DFT results

K3CeY2Se6 [C2/m], calculated at 300 K by r²SCAN+rVV10 → lattice contribution to the thermal conductivity along a within one grain of size 100 nm 3.5 W/(m K), κ_L along b in a single 100 nm grain 3.1 W/(m K), lattice thermal conductivity κ_L of an individual 100 nm crystallite along the c axis 1.8 W/(m K)